Simulation summary

anatase-type ZrO₂; MACE-MPA-0 (machine-learned potential); relative energy E_rel (reference: Pca21 structure): -2.17 meV atom⁻¹
anatase HfO₂; PBEsol; relative energy E_rel (reference: Pca21 structure): 17.76 meV atom⁻¹
hexagonal ZrSe₂ (space group P6₃/mmc, no. 194); rVV10 (remark: doubtful: it includes the strain energy of another functional's geometry); relative energy E_rel (reference: Pca21 structure): 27.06 meV atom⁻¹